{"formula": "TlMgF3", "sg": "Pm-3m", "xc": "HSE06", "theoretical smallest direct gap [eV]": 5.37}
{"formula": "Ba3Hf2TaNbO12", "sg": "#160", "xc": "HSE06", "theoretical smallest direct gap [eV]": 3.88, "ρ [g/cm³]": 7.55, "energy above the lowest-energy combination of other phases [meV/atom]": 35}